DFT results

crystal; case; theory; remark; ¹⁷O NMR quadrupolar coupling parameter C_Q [MHz]
amorphous InGaZnO4 (cooled at 270 K/ps); O atom (bonded to 1 In, 1 Ga and 2 Zn at 1.95 to 2.23 Å), defect-free, quenched sample 4; HSE06 on r2SCAN geometries; "such values missed their lab check; a learned potential made the glass"; 2.73